DFT results

* Mn2N (dimanganese nitride) (P6_3/mmc, No. 194): TPSS density of states within about 0.2 eV of the Fermi level 0.897 states/eV per atom
* Ta3Pt (Pm-3n): r2SCAN+rVV10 density of states within about 0.2 eV of the Fermi level 1.173 states/eV per atom
* Sc3HfAl2C2 (P3m1): r2SCAN density of states within about 0.2 eV of the Fermi level 0.492 states/eV per atom
* Ag1 Ga1 Ta1 (P4/nmm, No. 129), constrained to the VAgGa lattice: AM05 density of states within about 0.2 eV of the Fermi level 0.552 states/eV per atom
* Hf3 In1 Ti2 (Cmmm, No. 65): r2SCAN density of states within about 0.2 eV of the Fermi level 1.110 states/eV per atom
* Ag1 Ba2 Cu2 (R-3m, No. 166): HSE12 (remark: doubtful) density of states within about 0.2 eV of the Fermi level 0.510 states/eV per atom
* Hf2 Pt1 V1 (Fm-3m, No. 225): r2SCAN+D3(BJ) density of states within about 0.2 eV of the Fermi level 0.906 states/eV per atom, mean Fermi velocity 3.030 10⁵ m/s, spin polarisation near the Fermi level -31.50 %, largest spin moment on one atom 1.739 μB
* Ge1 Mo1 Pd1 (P-62m, No. 189): MS1 density of states within about 0.2 eV of the Fermi level 0.735 states/eV per atom
* La1 P1 Rh1 (I4_1md, No. 109): optB88-vdW density of states within about 0.2 eV of the Fermi level 0.567 states/eV per atom
* Au1 Ca4 Cu3 Ga2 (Cm, No. 8), under biaxial strain of +1% in the (001) plane: PBEsol density of states within about 0.2 eV of the Fermi level 0.531 states/eV per atom, energy relative to the unstrained cell 1.544 meV/atom, mean in-plane stress, positive in tension 1.136 GPa
* 1T-TaTe2 (P-3m1): rev-vdW-DF2 density of states within about 0.2 eV of the Fermi level 0.643 states/eV per atom, mean Fermi velocity 4.610 10⁵ m/s
* Ag1 Hf1 Pt2 (I4/mmm, No. 139): r2SCAN density of states within about 0.2 eV of the Fermi level 0.321 states/eV per atom, mean Fermi velocity 6.438 10⁵ m/s, Drude plasma energy (mean over directions) 4.936 eV, Drude plasma energy (in the basal plane) 4.229 eV, Drude plasma energy (along c) 6.109 eV, resistivity times mean free path, ρλ (mean over directions) 14.89 10⁻¹⁶ Ω m²
* B1 Hf4 N3 (Pm-3m, No. 221): LDA+SOC density of states within about 0.2 eV of the Fermi level 0.284 states/eV per atom
* PtAl4Sn (P4/mmm): r2SCAN+rVV10 density of states within about 0.2 eV of the Fermi level 0.238 states/eV per atom
* Al2 As2 In1 N1 (Immm, No. 71): r2SCAN (remark: doubtful: it relaxed to a cell whose proportions differ from the given one's by over 8%) density of states within about 0.2 eV of the Fermi level 0.216 states/eV per atom
* CdNiSnSe4 (I-4): PBEsol (remark: not the ground state) density of states within about 0.2 eV of the Fermi level 0.671 states/eV per atom, spin polarisation near the Fermi level -49.32 %, largest spin moment on one atom 0.979 μB
* Cd1 Co1 O1 S1 (P4/nmm, No. 129): r2SCAN density of states within about 0.2 eV of the Fermi level 0.266 states/eV per atom, spin polarisation near the Fermi level -2.18 %, largest spin moment on one atom 2.267 μB
* S4 V1 Zr1 (Cm, No. 8): r2SCAN+D3(BJ) density of states within about 0.2 eV of the Fermi level 0.330 states/eV per atom, spin polarisation near the Fermi level 66.41 %, largest spin moment on one atom 1.091 μB
* La6 Mn1 N2 Zn1 (I4/mmm, No. 139), under biaxial strain of +2.4% in the (110) plane: r2SCAN (remark: doubtful: the cell isn't fully relaxed) density of states within about 0.2 eV of the Fermi level 0.745 states/eV per atom, spin polarisation near the Fermi level 12.51 %, largest spin moment on one atom 4.526 μB, energy relative to the unstrained cell 10.19 meV/atom, mean in-plane stress, positive in tension 2.221 GPa
* Al3 Cu3 Nb1 Ta1 (P4mm, No. 99), under biaxial strain of -3% in the (001) plane: rev-vdW-DF2 density of states within about 0.2 eV of the Fermi level 0.509 states/eV per atom
* Cu2 Ga2 Mg1 Zn1 (P-3m1, No. 164), constrained to the MgIr2ZnGa2 lattice: LDA density of states within about 0.2 eV of the Fermi level 0.269 states/eV per atom
* Al6 Sc1 Y2 (P6/mmm, No. 191): LDA density of states within about 0.2 eV of the Fermi level 0.385 states/eV per atom
* Cu6 In2 N1 (Fm-3m, No. 225): SG4 (remark: doubtful) density of states within about 0.2 eV of the Fermi level 0.481 states/eV per atom
* C3 Nb1 Ta2 (Immm, No. 71): r2SCAN density of states within about 0.2 eV of the Fermi level 0.302 states/eV per atom, Drude plasma energy (mean over directions) 7.520 eV, resistivity times mean free path, ρλ (mean over directions) 7.955 10⁻¹⁶ Ω m²